Simulation summary

crystal & symmetry & case & functional & work function [eV] \\
\hline
(110)-oriented Ni1 P1 Ti1 surface & No. 62 & no spin & r2SCAN & 4.30 \\
(001)-oriented Co1 Fe2 Ni3 Pt3 surface & No. 5 & - & r2SCAN & 5.11 \\
(111)-oriented Co1 H8 Ni3 surface & No. 221 & no spin & PBEsol & 5.25 \\
LiAuGa2 & Fm-3m & (211) surface & r2SCAN & 4.22 \\